Calculated properties

Calculations on gaseous Co(CF3)(CO)3⁺ (doublet, cation of: tricarbonyl(trifluoromethyl)cobalt) with ωB97X-D3(BJ) yield a shortest Co-C distance (center to ligand) of 1.908 Å, a longest Co-C distance (center to ligand) of 1.982 Å, a smallest C-Co-C angle of 84 degrees and a largest C-Co-C angle of 178 degrees.